Calculated properties

When ordered Zr0.5Ti0.5S3 (space group Pm) is calculated with PET-OMat-S+D3(BJ) (machine-learned potential), the mean atomic volume is 19 Å3/atom.

When the Sc-Hf-Cu compound Sc2HfCu (space group P4/mmm) (+0.5% axial strain in the [001] direction) is calculated with DFT-LDA, the mean atomic volume is 19 Å3/atom.